Calculated properties

Formula, Space group, Case, Method, Remark, Result
bare Ru(0001), -, "Si atom (in C2H6ClSi; bonded to 2 C and Cl, and to 2 Ru of the surface) of reacted SiMe2Cl2 (split into C2H6ClSi (on Ru) and Cl (on Ru)), coverage 0.99 per nm²", r2SCAN+rVV10, other products may be lower, shortest Si–C bond length 1.87 angstrom; max. Si-C bond distance 1.90 angstrom; Si-Cl bond distance 2.24 angstrom; minimum adsorbate–substrate bond length d(Si–Ru) 2.34 angstrom; max. Si-Ru bond length (adsorbate-substrate) 2.82 angstrom; vertical position with respect to the top non-H surface atom prior to adsorption 2.2 angstrom
aluminium nitride, -, "N_Al defect, charge +1, spin 1/2, about Cs symmetry, nucleus: N with 3 Al at 1.81 to 1.82 Å, 2.53 Å from the atom with the most spin", r2SCAN on HSE06 geometries, in a test radical the isotropic part was over 25% off the all-electron value, ¹⁴N Fermi contact hyperfine constant 16.0 MHz; ¹⁴N dipolar HFCC A_dip (A∥ = A_iso + 2A_dip) 5.57 MHz
HF-mediated splitting of the Y–O bond in the Y(OH)2(H2O)-OSi(OH)3 cluster model of yttrium silicate in aqueous media, -, "3 additional explicit water molecules, 1 M etchant, pathway in which the metal first binds the incoming group", B3LYP-D4/C-PCM, "this method missed its lab check; the metal has fewer neighbors than in many solids, so may react far more easily than its film; the metal may hold too few waters; ωB97M-V's barriers on metals are below measured ones; forms with a further bridge, which can be much lower, were left out", rise in G at 25 °C evaluated between the same two points as the ωB97M-V barrier 41.4 kJ mol⁻¹
α-quartz SiO2, P3221, "Al on Si's site next to interstitial Cu, charge -1, spin 1/2, about C2 symmetry, nucleus: O with 1 Si at 1.60 Å, 1 Al at 1.75 Å and 1 Cu at 2.07 Å, 2.07 Å from the atom with the most spin, mean of 2 alike", r2SCAN on HSE06 geometries, this charge is never the stable one, ¹⁷O CQ -3.40 MHz; spin-up minus spin-down electron count in the atom's Voronoi cell 0.018 electrons
the gas-phase dissociative electron attachment e⁻ + HfF4(PMe3) → HfF4⁻ + PMe3, -, -, ωB97M-V//ωB97X-D3(BJ), not checked against measurements, 0 K thermochemical threshold energy 0.52 eV
Al3Sc(111) slab with Al/Sc termination carrying adsorbed Al(CH3CH(CH2)CH3)I2, -, -, detailed balance with unit sticking on rev-vdW-DF2, "this method missed its lab check on binding energies; some starts fell apart, so it may be short-lived", log10 of the thermal desorption rate constant k_des in s⁻¹ at 200 °C -7.4; log10 of the thermal desorption rate constant k_des in s⁻¹ at 300 °C -3.0; log10 of the thermal desorption rate constant k_des in s⁻¹ at 400 °C 0.1
"TiN(111), with a full layer of O in the places of the next N, and H on one O in three, carrying the product of Mo(CO)6 → Mo(CO)5* + CO", -, "reaction Mo(CO)5* + H2 → MoH(CO)5* + H* (with that H on an atom that held the fragment), 0.93 nm² supercell", rev-vdW-DF2//r2SCAN+rVV10, not checked against measurements; other bonds change too; the precursor's own reaction is doubtful, "reaction energy to the adsorbed products, relative to the separated reactants 0.49 eV"
InGaZnO4 in a low-density amorphous state at 4.75 g/cm³, -, "O atom (bonded to 1 In and 2 Ga; 3.82 Å from the defect) at interstitial H (charge -1; as H on metal; nearest metals In at 1.7 Å, Zn at 2.8 Å, Ga at 3.6 Å and Ga at 3.8 Å)", HSE06 on r2SCAN geometries, such values missed their lab check; a learned potential made the glass; usually not the lowest form at this charge, ¹⁷O quadrupolar coupling constant C_Q 4.14 MHz
"bare CoSi2(111), ending in a Si-Co-Si trilayer", -, "surface Si atom (bonded to 3 Co and Si, and to N of the adsorbate; 0.1 Å above the adsorbate-free surface's top heavy atom) beside reacted SiH3(NEt2) (split into C4H12NSi (on Co and Si) and H (on Co and Si)), coverage 0.91 per nm²", r2SCAN+rVV10, other products may be lower, shortest Si–Co bond length 2.27 angstrom; max. Si-Co bond distance 2.32 angstrom; internuclear distance of the silicon-silicon bond 2.61 angstrom; Si(surface)-N(adsorbate) bond distance 1.97 angstrom
amorphous In-Ga-Zn-O (In:Ga:Zn = 3:1:1), -, "In atom (neighbours O at 2.12, 2.15, 2.15, 2.17 and 2.34 Å; nearest metal In at 3.13 Å; 2.12 Å from the defect) with the most spin in its sphere at an O vacancy (charge +1; the missing O was bonded to 3 In and 1 Zn; nearest metals In at 2.1 Å, In at 2.3 Å, Zn at 2.6 Å, In at 2.7 Å and Zn at 2.9 Å)", r2SCAN, not checked against measurements; a learned potential made the glass; it may ionize in a larger cell; this method's Ga and In couplings were 30 to 70% too small in two measured radicals; the isotropic part lacks core polarization; this form is never the stable one in HSE06, isotropic ¹¹⁵In HFCC 1390 MHz; ¹¹⁵In hyperfine interaction along the principal axis of weakest coupling 1360 MHz; ¹¹⁵In A-tensor principal value (middle by absolute value) 1362 MHz; principal ¹¹⁵In hyperfine coupling constant of greatest magnitude 1449 MHz
cyclo[CH2CH2CH2CHCH]* → cyclo[CH2CH2CHCHCH]* + H* on Rh(111), -, -, rev-vdW-DF2, this method missed its lab check, "activation energy from the adsorbed reactant 0.42 eV; apparent activation barrier, referenced to the gas-phase reactant -1.04 eV"
gas-phase dissociative ionization e⁻ + TaEtCl4 → TaCl4 + C2H5⁺ + 2 e⁻, -, -, ωB97M-V//ωB97X-D3(BJ), not checked against measurements, 0 K thermochemical threshold energy 10.15 eV
C2H5* → C2H4* + H* step on the Si-terminated PtSi(011) slab (axes b < a < c), -, -, harmonic transition-state theory on rev-vdW-DF2, this method missed its lab check on barriers, "log10 k_fwd (s⁻¹) at 200 °C -2.1; log10 k_fwd (s⁻¹) at 300 °C 0.5; log10 k_fwd (s⁻¹) at 400 °C 2.4; log10 of the reverse rate constant in s⁻¹ at 300 °C, per site at unit coverages -0.4"
4H-SiC(000-1) with bilayer-height steps and H termination away from the reaction site, -, "reaction SiHCl(g) → SiHCl* (addition to dangling bonds; the Si atom bridges the two sites) at two neighbouring atoms of a step's edge (bare Si and bare Si), 2.62 nm² surface cell", ωB97M-V//r2SCAN+rVV10, not checked against measurements; a structure isn't fully relaxed; its electronic state is in doubt; one of the step's bonds has already formed, "adsorption energy prior to reaction, negative for binding -3.67 eV"
"slab model of the monoclinic Hf0.5Zr0.5O2 (001) surface (P21/c, free-standing, 2 cation layers)", -, "plane-by-plane Hf/Zr ordering, uncovered surfaces", HSE06 on r2SCAN+rVV10 geometries, this method missed its lab check; it may have no barrier to the lower form; only metastable; the k-mesh can miss a band edge, IE from the bulk valence band edge (higher-E_vac face) 8.10 eV; ionization energy from the bulk VBM at the surface with the lower vacuum level 8.02 eV
"hydroxylated (111) surface of bixbyite-type Y2O3, bearing 3.1 bridging OH groups per square nanometre", -, "reaction OH* + EtSH → SEt* + H2O (surface group's replacement), 1.94 nm² surface cell", r2SCAN+rVV10, -, "change in zero-point energy on adsorption, before reaction 0.01 eV"
amorphous In-Ga-Zn oxide (In:Ga:Zn = 2:1:1), -, "Zn atom (neighbours O at 1.92, 1.93 and 2.19 Å; H at 1.63 and 1.68 Å; nearest metal Zn at 2.80 Å; 1.63 Å from the defect) at an O vacancy holding two H (charge +1; as two H on metals; the missing O was bonded to 1 In, 1 Ga and 1 Zn; nearest metals Zn at 1.7 Å, Ga at 2.0 Å, In at 2.3 Å, Ga at 2.8 Å and Zn at 3.6 Å)", r2SCAN, a learned potential made the glass; the structure isn't a minimum in HSE06; the isotropic part lacks core polarization; this form is never the stable one in HSE06, ⁶⁷Zn Fermi contact coupling constant -38.5 MHz; smallest-magnitude principal value of the ⁶⁷Zn hyperfine tensor -22.1 MHz; intermediate-magnitude ⁶⁷Zn A-tensor principal component -36.0 MHz; principal ⁶⁷Zn HFCC (largest in magnitude) -57.5 MHz
antiparallel bilayer HfS2 halfway between the AbC AcB and AbC BaC stackings, -, "registry given bottom first, anions in caps, symmetric dual-gate FET doping, electronic T = 300 K, frozen ions", rev-vdW-DF2 with spin-orbit coupling, not checked against measurements, electronic free energy relative to AbC AcB stacking with 3×10¹³ holes per cm² 11.51 meV per unit cell; electronic free energy relative to AbC AcB stacking with 1×10¹³ holes per cm² 11.73 meV per unit cell; electronic free energy relative to AbC AcB stacking with 0.3×10¹³ holes per cm² 11.76 meV per unit cell; electronic free energy relative to AbC AcB stacking with no carriers 11.76 meV per unit cell; electronic free energy relative to AbC AcB stacking with 0.3×10¹³ electrons per cm² 11.77 meV per unit cell; electronic free energy relative to AbC AcB stacking with 1×10¹³ electrons per cm² 11.76 meV per unit cell
wurtzite Al0.67Sc0.33N co-doped with Zn (8.33% of cation sites) and Si (8.33% of cation sites), -, "relaxed lattice parameters and positions (zero stress), one Al24Sc16Si4Zn4N48 SQS, no configurational averaging", r2SCAN+rVV10, not checked against measurements, unit-cell dimension a 3.255 angstrom; cell parameter c 5.019 angstrom
germanium, -, "H_i–O_i center, at the measured lattice, charge +1, C2 symmetry, local vibrational mode: the 2nd highest of 5, a bend or wag of H across its bond to O", r2SCAN, -, harmonic frequency shift on replacing the defect's hydrogen with deuterium -283.4 cm⁻¹; harmonic H/D frequency ratio with the defect's H replaced by D 1.343; change in harmonic vibrational frequency upon ¹⁸O labeling of the ¹⁶O atom of the defect -3.8 cm⁻¹
"Rb–Ta pair (neutral atoms, isolated)", -, lowest-energy spin-unrestricted solution found, scalar-relativistic r2SCAN, -, number of excess majority-spin electrons at a distance of 0.8 Å 2; number of excess majority-spin electrons at a distance of 0.9 Å 2; number of excess majority-spin electrons at a distance of 1 Å 2; number of excess majority-spin electrons at a distance of 1.1 Å 0.00; number of excess majority-spin electrons at a distance of 1.2 Å 0.00; number of excess majority-spin electrons at a distance of 1.3 Å 4
β-Si3N4(0001) surface with 6.0 OH and 6.0 NH groups per nm², -, "N atom (in C8H25HfN4; bonded to 2 C and Hf; one of 3 alike) of reacted Hf(NMe2)4 (turned into C8H25HfN4 (with H from the slab, on O)), 0.67 nm⁻² coverage", r2SCAN on r2SCAN+rVV10 geometries, "the surface is metastable, as it has a lower form; other products may be lower", "ground-state Bader charge of N -1.29 e; final-state Bader charge of N, including the core-hole charge -1.19 e; gain in QTAIM electron population of the adsorbate due to the core hole (exaggerates the charge transfer) 0.09; max–min spread in initial-state N 1s chemical shifts among like atoms 0.38 eV"
A15 Mo3Os, Pm-3n, crystal structure from r2SCAN, HSE06 + Boltzmann transport with a constant mean free path, not checked against measurements, three-axis average of the transverse orbital MR at a field-mean free path product of 100 T nm 4.5 %; three-axis average of the transverse orbital MR at a field-mean free path product of 1000 T nm 86 %; orbital LMR at B × MFP = 100 T nm (mean of three axes) 1.6 %; orbital LMR at B × MFP = 1000 T nm (mean of three axes) 22 %
Cu(100) with 3.9×10¹⁴ cm⁻² Br adsorbed on the terrace, -, "etch step *CuBr + *Br → CuBr2(g) (the Cu is an adatom, and takes Br from the terrace), 1.01 nm² surface cell", rev-vdW-DF2//r2SCAN+rVV10, not checked against measurements; its electronic state is in doubt; the open-shell product is less sure, "max_(i<j) (Ej − Ei) along the reaction path, including desorption 3.33 eV"
H3PO4-promoted aqueous-phase hydrolysis of the Si-N linkage in the Si(CH3)3-NHSiH3 cluster representing SiCN, -, "3 additional explicit water molecules, 1 M etchant, associative pathway, not the lowest path found", ωB97M-V/C-PCM//B3LYP-D4, this method missed its lab check; ωB97M-V's Si-N barriers are far below those from measured etch rates, Gibbs free energy of activation ΔG‡ at 25 °C for the greatest climb from the reactants or any previously reached minimum 67.4 kJ mol⁻¹
gas-phase reaction MoI4 + NH3 → MoI3(NH2) + HI, -, -, PBE0-D3(BJ), not checked against measurements; the saddle lies below the separated products; the barrier from the reactants' complex may be much higher, "ΔH‡ (298 K), one step, relative to separated reactants 62.1 kJ mol⁻¹; entropy of the transition state relative to the separated reactants at 298 K and 1 bar, single step -125 J/(mol K)"
m-HfO2 (space group P21/c) with substitutional Gd at 6.25% and Si at 3.12% of cation sites plus charge-compensating vacancies at 1.56% of O sites, -, "relaxed lattice parameters and positions (zero stress), one Hf29Gd2SiO63 SQS, no configurational averaging", r2SCAN+rVV10, -, effective coordination number of oxygen 3.2; mean bond length around O 2.097 angstrom
"CH3NC(CH3)NCH2 on Ni-terminated δ-Ni2Si(100), axes b < a < c", -, -, detailed balance with unit sticking on optB88-vdW//rev-vdW-DF2, the same calculation in rev-vdW-DF2 missed its lab check on binding energies, log10 of the thermal desorption rate constant k_des in s⁻¹ at 200 °C -9.6; log10 of the thermal desorption rate constant k_des in s⁻¹ at 300 °C -4.7; log10 of the thermal desorption rate constant k_des in s⁻¹ at 400 °C -1.3
m-hafnium(IV) oxide, -, "Mo_i defect, charge +3, spin 1/2, about C1 symmetry, nucleus: O with 1 Mo at 2.09 Å, 3 Hf at 2.10 to 2.28 Å and 1 O at 2.40 Å, 2.09 Å from the atom with the most spin", DD-PBE0 on HSE06 geometries, -, ¹⁷O isotropic hyperfine coupling constant -4.84 MHz; anisotropic part b of the ¹⁷O hyperfine interaction (A∥ = a_iso + 2b) -4.88 MHz; ¹⁷O CQ -3.42 MHz; spin-up minus spin-down electron count in the atom's Voronoi cell 0.030 electrons
Al at the Σ19 symmetric tilt GB with boundary plane (116) and tilt axis [1-10] in bcc Mo, -, "taking the place of molybdenum atoms, 3.27 solute atoms per square nanometre", r2SCAN + Landauer transport, this method missed its lab check on pure metals' clean boundaries; may not be converged, added area-specific resistance vs. the undoped boundary 0.050 fΩ m²; RA 0.901 fΩ m²; electron reflection coefficient R (mean) 52.7 %; conductance per area from the Landauer formula 0.5852 ×10¹⁵ S/m²
amorphous-phase In2O3, -, "10 O atoms (those within 4 Å of the defect) at interstitial H (charge -1; as H on metal; nearest metals In at 1.8 Å, In at 2.3 Å, In at 2.5 Å, In at 2.5 Å and In at 3.2 Å)", r2SCAN, "not checked against measurements; a learned potential made the glass; usually not the lowest form at this charge; without the cell's charged background, about 0.2 eV higher per unit of positive charge", average initial-state O 1s core-level binding energy shift relative to the same atoms in the defect-free structure 0.01 eV
"Si(100) slab with HBr uptake of 6.8 molecules per square nanometre, built from the bare p(2×2) surface with buckled dimers", -, 1.18 nm² surface cell, r2SCAN+rVV10, "a rebuilt layer, which a real surface needn't reach; from a provisional projection", "avg. ICOHP (Si–Si back bonds, intact), before modification, surface Si binding 1 added H -5.35 eV; average back-bond ICOHP to Si after surface modification (unbroken bonds, surface Si with 1 added H) -5.47 eV"